## InP (indium phosphide), defect pair of a Cd atom occupying an In lattice site and a Cd atom occupying an In lattice site, charge -1, spin 1/2, about C2v symmetry, nucleus: P with 2 In at 2.52 Å and 2 Cd at 2.60 Å, with the most spin
PBEsol on HSE06 geometries results
remark: probably depends on the cell's size; the isotropic part lacks core polarization; in a test radical the isotropic part was over 25% off the all-electron value
isotropic ³¹P hyperfine coupling a: 34.6 MHz
axial ³¹P hyperfine coupling b (A∥ = a + 2b): 62.7 MHz

## GaP (gallium phosphide), defect pair of a vacant Ga site and a N atom occupying a P lattice site, charge -1, spin 1, about C3v symmetry, nucleus: P with 3 Ga at 2.34 to 2.36 Å, with the most spin, mean of 3 alike
DFT-HSE06 results
remark: the isotropic part lacks core polarization
isotropic ³¹P hyperfine coupling a: 257 MHz
axial ³¹P hyperfine coupling b (A∥ = a + 2b): 78.1 MHz